Computed values

Crystal, Symmetry, Case, Method, Remark, Result, expt.
wurtzite BP, -, -, r2SCAN, -, bulk modulus 171 GPa, "BP (zincblende, F-43m): bulk modulus 170 GPa"
Au3O2Rb, P-3m1, -, PBE, -, hole mass (harmonic mean over directions) 0.637 m_e; elastic constant C11 20.76 GPa; elastic constant C12 12.55 GPa; elastic constant C13 4.61 GPa; elastic constant C33 9.38 GPa, -
SbBiN2O, Cc, +3.6% shear strain between [010] and [001], LDA, -, energy relative to the unstrained cell 1.757 meV/atom; shear stress 0.959 GPa, -
HfNbW2O8, C2/m, -, MS2, -, density of states within about 0.4 eV of the Fermi level 0.527 states/eV per atom, -
GeO12Si4Sn, C2, "(001) in-plane biaxial strain of +2%, no out-of-plane cell relaxation", PBE, doubtful, hole mass (harmonic mean over directions) 3.382 m_e, -
AlAs2Ga2N, I-4m2, -, PBE, -, density 4.779 g/cm³; mean distance to the nearest neighbour 2.275 Å; lattice constant a 3.790 Å; lattice constant c 15.98 Å; mean distance from the N site to its 4 nearest neighbours 2.131 Å, -
Ag6AlBi, Pmm2, keeping the Ag6InBi lattice, PBE, -, computed band gap 0.00 eV, -
GeNi2Si, Pmn2_1, (001) plane strained biaxially by +3%, PBE, -, density of states within about 0.2 eV of the Fermi level 0.275 states/eV per atom, -
Cs2F6Pd, Fm-3m, "uniaxial ε_[111] = +2%, ε_⊥ = 0", WC, -, mean electron effective mass 4.18 electron masses, -
coloradoite (HgTe), -, -, PBEsol, -, density 7.842 g/cm³; mean distance to the nearest neighbour 2.826 Å; lattice constant a 6.526 Å; shortest distance from Hg to another atom 2.826 Å, "density 8.17 g/cm³, a = 6.46 Å (coloradoite, cubic)"
Ag2AlCo, P3m1, at a pressure of 2.5 GPa, PBEsol, doubtful, mean Fermi velocity 3.835 10⁵ m/s, -
MgO4SiZn, C2/m, "uniaxial ε_[010] = -3%, ε_⊥ = 0", PBE, -, mean electron effective mass 0.37 electron masses, -
Ge2BiSb3Te8, R3m, +1% biaxial strain in the (0001) plane, PET-MAD-S 1.6 (machine-learned potential), -, volume 30.5 Å³ per atom, -
GeHgSeTe, P4/mmm, -, PBEsol, -, formation energy -0.08 eV per atom, -
WMoN2, Pmma, +1% uniaxial strain along [010], r2SCAN, -, longest distance from Mo to its first shell of neighbours 2.199 Å; mean transverse strain -0.242 %, -
Ti2TaPd3Si3, Amm2, -, r2SCAN, -, longest distance from Ta to its first shell of neighbours 3.343 Å, -
AlAs2Ga3N2, P-4m2, -, PBEsol, -, bulk modulus 113 GPa, -
SnF2, Fm-3m, -, HSE06@PBE, -, computed band gap 4.47 eV, -
SnTiC2, R-3m, -, PBEsol, -, density 6.824 g/cm³; mean distance to the nearest neighbour 2.238 Å; lattice constant a 3.215 Å; lattice constant c 15.55 Å; mean distance from the C site to its 3 nearest neighbours 2.211 Å, -
α-GeTe, -, at a pressure of 3 GPa, PBEsol, -, lowest optical phonon at the zone centre (negative if imaginary) 69.26 cm⁻¹, -
Al2F8KRb, Cmmm, -, PBEsol, -, lattice constant a 7.191 Å; lattice constant b 7.191 Å; lattice constant c 6.240 Å; density 3.402 g/cm³; mean distance to the nearest neighbour 1.979 Å, -
Fe2O6PbZr, R3, -, PBE, doubtful, hole mass (harmonic mean over directions) 1.789 m_e, -
Cs2F4Mn, I4/mmm, at a pressure of 2 GPa, PBEsol, -, volume 18.5 Å³ per atom, -
Cd2SeTe2Zn, P3m1, (0001) plane strained biaxially by +1.5%, PET-OMAD-S (machine-learned potential), without LO-TO splitting, highest zone-center phonon frequency 186 cm⁻¹, -
TiGeSi, F222, -1% biaxial strain in the (001) plane, PBEsol, -, "density of states within about 0.2 eV of the Fermi level 0.366 states/eV per atom; energy relative to the unstrained cell 2.912 meV/atom; mean in-plane stress, positive in tension -3.061 GPa", -
InAlO3, R32, -, r2SCAN, -, elastic constant C33 318.0 GPa; elastic constant C44 88.48 GPa; Poisson's ratio (Hill average) 0.303; longitudinal speed of sound in a polycrystal 7.554 km/s; transverse speed of sound in a polycrystal 4.018 km/s; elastic Debye temperature 609.6 K, -
GeLi3, Fm-3m, -, PBE, without LO-TO splitting, highest zone-center phonon frequency 389 cm⁻¹, -
PrMn2CoAl2, Pmma, -, PBE, -, formation energy -0.13 eV per atom, -
GeSb2Se2Te2, -, sheet, PBE, -, mean electron effective mass 0.13 electron masses, -
Y4SbO4Cl, P2/m, -, MACE-MPA-0 (machine-learned potential), -, shear modulus (Hill average) 34.59 GPa; Young's modulus (Hill average) 89.56 GPa; Poisson's ratio (Hill average) 0.295; longitudinal speed of sound in a polycrystal 4.814 km/s; transverse speed of sound in a polycrystal 2.597 km/s; elastic Debye temperature 325.3 K, -
AgAlMn2, P4/mmm, "collinear AFM, moments changing sign from one (001) plane to the next", PBEsol, -, density of states within about 0.4 eV of the Fermi level 0.747 states/eV per atom; largest spin moment on one atom 2.876 μB; energy relative to the ferromagnetic start -8.06 meV per Mn atom, -
GaB2Sb2P, Amm2, -, HSE03, -, computed band gap 0.00 eV, -